DFT results

At the DFT-HSE06 level, a fluorine atom occupying an oxygen lattice site in triclinic C₁₅H₁₀Cl₂O (P1̄) shows a transition level above valence band (+1/0) of 1.13 eV and a transition level below conduction band (+1/0) of 1.83 eV.
According to DFT-HSE06, an arsenic atom occupying a germanium lattice site complexed with a nitrogen atom occupying an oxygen lattice site in tetragonal GeO₂ (remark: As_Ge–N_O(+4) has rearranged away from the named sites; As_Ge–N_O(+4) may not be converged) has a transition level above valence band (+4/+1) of 0.23 eV and a transition level below conduction band (+4/+1) of 3.51 eV.